DFT results

V_N–H pair near the Si3N4/GaN heterointerface on the polar faces, interface 1, GaN (0001) (Ga face)/amorphous Si3N4, d = 1.2 Å into the Si3N4 by DFT-r2SCAN (remark: one site in one model; shallow levels aren't counted; the passivant doesn't stay bonded at the defect) => q(EF = E_VBM), GaN 2 e, q(EF = E_CBM), GaN 0.00 e